Simulation summary

[rSCAN] Cu1 Ga1 Sb2 Te5 [P3m1]: DOS near EF (about ±0.2 eV) = 0.239 states/eV per atom
[PW91] Al2 Ga1 In1 P4 [P-4m2]: theoretical smallest direct gap = 1.630 eV
[PET-MAD-S 1.6 (machine-learned potential)] Sb3Ga4As7 [R3m] (remark: doubtful: the cells may differ in a second way, such as a distortion that only some of them made, so their differences needn't come from the stated change; without LO-TO splitting): top zone-centre optical mode = 267 cm^-1
[Stillinger-Weber (force field)] Cd3 S4 Zn1 [P-43m], at 6 GPa: mean atomic volume = 21.6 Å3/atom